HSE06 gives a Ga atom (bonded to 3 O at 1.93 to 2.13 Å; 1.5 Å from the defect's centre; 3.8 Å into the β-Ga2O3 from the interface) at an O vacancy (charge 0; 3.1 Å into the β-Ga2O3 from the interface) in a stack of β-Ga₂O₃(2̄01) capped with amorphous Al₂O₃ (remark: one small model of the interface; the glass has partly ordered) an intrinsic-atomic-orbital (IAO) charge of Ga (ground state) of 0.62 e. HSE06 gives a Ga atom (bonded to 4 N at 1.84 to 2.03 Å; 1.8 Å from the defect's centre; 1.3 Å into the GaN from the interface at the N face (000-1) of GaN) at an N dangling bond (backed by three Ga) (charge -1; 0.8 Å into the GaN from the interface at the N face (000-1) of GaN) in a stack of Si3N4 on the polar faces of GaN (remark: one small model of the interface) an intrinsic-atomic-orbital (IAO) charge of Ga (ground state) of 0.86 e.